Computed values

Sn2GePb5 (space group Pm), +3% biaxial strain parallel to (001)
functional: PET-OMat-S (machine-learned potential)
remark: without LO-TO splitting
maximum zone-center phonon frequency (no LO-TO splitting): 152 1/cm

Ca4Pt2FeNiN2 (space group I4/mmm), -0.8% biaxial strain parallel to (001)
functional: r2SCAN meta-GGA
remark: without LO-TO splitting
maximum zone-center phonon frequency (no LO-TO splitting): 799 1/cm